{"compound": "MnAu2Zn", "space_group": "Fm-3m, No. 225", "system": "(110) face, slab thickness = 6.6 Å", "method": "DFT (r2SCAN)", "magnetic moment [μ_B/atom]": 1.13}
{"compound": "ScAl2CNO", "space_group": "R-3m, No. 166", "system": "chlorine replacing oxygen (Cl_O), on 1 of 8 sublattice sites", "method": "DFT (LDA)", "remark": "doubtful: it includes the strain energy of another functional's geometry", "substitutional energy [eV]": 4.97}
{"compound": "WVS3Se", "space_group": "Imm2", "system": "As substituting for S (site 2 of 3), 1 in 12", "method": "DFT (r2SCAN)", "N(E) within ~0.4 eV of EF [states/eV per atom]": 0.237, "spin polarization around the Fermi energy [%]": 16.07, "total magnetization of the cell [Bohr magnetons]": 4.35, "largest on-site spin moment [Bohr magnetons]": 1.091}
{"compound": "NiCr2TiO6", "space_group": "R3, No. 146", "system": "bismuth replacing titanium (Bi_Ti), on 1 of 4 sublattice sites", "method": "DFT (r2SCAN)", "cell parameter a [Å]": 5.062, "c lattice constant [Å]": 13.61, "mean dopant-site bond length (CN = 6) [Å]": 2.243, "relative change in mean atomic volume [%]": 2.562}